Simulation summary

formula & functional & Mo-C distance in the transition state (breaking bond) [Å] & magnitude of the transition state's imaginary frequency (rigid slab) [cm-1] & net Bader charge on the adsorbate in the transition state [e] & zero-point correction to the forward barrier [eV] \\
\hline
elementary step MoH(CO)2* + * → MoH(CO)* + CO* on Mo(110) & rev-vdW-DF2 & 2.98 & 69 & -1.90 & -0.01 \\